With r2SCAN, we obtain for MnP-type platinum monosilicide a mean energy of a set of vacancies of 0.37 eV.

With r2SCAN, we obtain for La2MgNi9 (space group R3m) a mean energy of a set of vacancies of 0.69 eV.

Calculations on Ti6Rh7Ga16 (space group Fm-3m) with r2SCAN yield a mean energy of a set of vacancies of 0.54 eV.

With r2SCAN, we obtain for GdHg3 (space group P63/mmc) a mean energy of a set of vacancies of 0.74 eV.

Calculations on Zr6Ru7Ga17 (space group Fm-3m) with r2SCAN yield a mean energy of a set of vacancies of 0.63 eV.

Calculations on Sc3PdSi3 (space group Pnma) with r2SCAN yield a mean energy of a set of vacancies of 1.89 eV.

With r2SCAN, we obtain for Zr6CoIn2 (space group P-62m) a mean energy of a set of vacancies of 2.14 eV.

Calculations on Co3Ga (space group P63/mmc) with r2SCAN yield a mean energy of a set of vacancies of 1.02 eV.

With r2SCAN, we obtain for La2Al7 (space group P-3m1) a mean energy of a set of vacancies of 1.24 eV.

With r2SCAN, we obtain for Ti2NiAl3 (space group P63/mmc) a mean energy of a set of vacancies of 2.16 eV.

Calculations on VPd2 (space group Immm) with r2SCAN yield a mean energy of a set of vacancies of 1.79 eV.

Calculations on Fe2CuGe2 (space group Pmma) with r2SCAN yield a mean energy of a set of vacancies of 1.18 eV.

With r²SCAN+rVV10, we obtain for Ti4CoPd (space group P4/mmm) a mean energy of a set of vacancies of 1.65 eV.

With r2SCAN, we obtain for LaFeSi (space group P4/nmm) a mean energy of a set of vacancies of 1.75 eV.

With r2SCAN, we obtain for Li2CuGa2 (space group R-3m) a mean energy of a set of vacancies of 0.22 eV.

Calculations on MnFe3In2 (space group Cmmm) with r2SCAN yield a mean energy of a set of vacancies of 0.67 eV.